First-principles data

- CoLa$_{4}$Cl$_{5}$ (C2/m): r2SCAN+rVV10 energy separation between the two highest valence bands 0.21 eV
- PbBaBr$_{2}$F$_{2}$ (P4mm): r²SCAN energy separation between the two highest valence bands 0.15 eV
- C$_{17}$H$_{13}$BrClNO (P-1): r2SCAN+rVV10 energy separation between the two highest valence bands 0.02 eV
- CuAgLa$_{2}$O$_{2}$Se$_{2}$ (P-4m2): r²SCAN energy separation between the two highest valence bands 0.00 eV
- Bi$_{2}$Ag$_{2}$O$_{2}$SeS (P4mm): r²SCAN energy separation between the two highest valence bands 0.60 eV
- Sn$_{2}$GaCsF$_{8}$ (P-1): r²SCAN energy separation between the two highest valence bands 1.13 eV
- C$_{15}$H$_{18}$N$_{2}$O$_{4}$ (P-1): r2SCAN+rVV10 energy separation between the two highest valence bands 0.02 eV
- C11H19N3O3 (P1): r2SCAN+rVV10 energy separation between the two highest valence bands 0.10 eV
- WLa$_{2}$N$_{4}$ (Fddd): r²SCAN energy separation between the two highest valence bands 0.00 eV
- Ca$_{2}$AgNaBr$_{6}$ (R3): r2SCAN+rVV10 energy separation between the two highest valence bands 0.00 eV
- SnPdLaLi (F-43m): r²SCAN energy separation between the two highest valence bands 0.02 eV
- AgInW2O8 (C2/c): r²SCAN energy separation between the two highest valence bands 0.00 eV
- ZnCaSrF$_{6}$ (P-31c): r²SCAN energy separation between the two highest valence bands 0.00 eV
- BeLiNaF$_{4}$ (Pnma): r²SCAN energy separation between the two highest valence bands 0.00 eV
- Tl2BaNb2O7 (C2/m): r2SCAN+rVV10 energy separation between the two highest valence bands 0.15 eV
- C$_{21}$H$_{16}$O$_{3}$ (P2$_{1}$): r2SCAN+rVV10 energy separation between the two highest valence bands 0.00 eV